Calculations on I8 K2 Pb3 [C2/m] with r2SCAN+rVV10 yield a formation energy of -1.00 eV atom⁻¹.
Calculations on beta-BaV2(P2O7)2 with r2SCAN+U yield a formation energy of -2.71 eV atom⁻¹.
Calculations on N4 O2 Zr9 [C2/m] with PBEsol yield a formation energy of -1.80 eV atom⁻¹.
With r2SCANh, we obtain for Bi7GaTi16O44 [P1] a formation energy of -2.77 eV atom⁻¹.
With r2SCAN, we obtain for Ba1 In2 P2 [P2_1/m] a formation energy of -0.77 eV atom⁻¹.
Calculations on orthorhombic germanium monosulfide [Pnma] with rev-vdW-DF2 yield a formation energy of -0.34 eV atom⁻¹. In experiments on it, the formation enthalpy is -69 kJ/mol (298 K).
Calculations on Ba1 Ga1 [R-3m] with vdW-DF-cx yield a formation energy of -0.41 eV atom⁻¹.
Calculations on Ni1 Te2 Ti1 [Cmce] with r2SCAN+rVV10 yield a formation energy of -0.67 eV atom⁻¹.
With r2SCAN, we obtain for Cu4 Ni4 Zn1 [I4/mmm] a formation energy of -0.01 eV atom⁻¹.
With r2SCAN, we obtain for Ti13In3 [Amm2] a formation energy of -0.10 eV atom⁻¹.
With r2SCAN, we obtain for Bi16 Ni1 O48 Y15 [P1] a formation energy of -2.44 eV atom⁻¹.
With r2SCAN, we obtain for Ca1 Cu1 Pd1 [Pnma] a formation energy of -0.42 eV atom⁻¹.
With r2SCAN+rVV10, we obtain for TiSnO4 [Cmmm] a formation energy of -2.64 eV atom⁻¹.
Calculations on weberite-type Sm3NbO7 [Cmcm] with r2SCAN yield a formation energy of -3.57 eV atom⁻¹.
With r2SCAN, we obtain for Ga1 N1 Ti1 V1 [P-3m1] a formation energy of -1.09 eV atom⁻¹.
Calculations on Ruddlesden-Popper distrontium iridium tetroxide with r2SCAN yield a formation energy of -2.19 eV atom⁻¹.